triclinic BiSbSeTe2 [P-1] by DFT-LDA => computed gap between the highest occupied and lowest unoccupied levels 0.077 eV
WMo3S4Se4 [P3m1], P substituting for Se (site 4 of 4), 25% P by HSE => computed gap between the highest occupied and lowest unoccupied levels 0.000 eV